DFT results

Calculations on F-43m BeTe(110) on P63/mmc MoSe2(0001), fit 2 with r2SCAN+rVV10 yield a work of separation of 0.228 J/m², a shortest distance across of 3.74 Å and an interface dipole of -0.137 eV.

Calculations on molybdenum iron phosphide (MoFeP) [Pnma, no. 62] with GGA-PBEsol yield a formation energy of -0.72 eV per atom.

Calculations on ML Bi2Te3 contacted by Mo (111) with r2SCAN+rVV10 (remark: the sheet didn't stay whole) yield a unrelaxed work of separation of 2.84 J/m², a spacing of 1.20 Å, a work function of the contact of 4.06 eV and a change of vacuum level on adding the sheet of 0.395 eV.

With r2SCAN+rVV10, we obtain for hexagonal MoSe2 (0001) on a tetragonal BaMoO4 (001) substrate a work of separation of 0.306 J/m², a shortest distance across of 3.12 Å and an interface dipole of 0.0245 eV.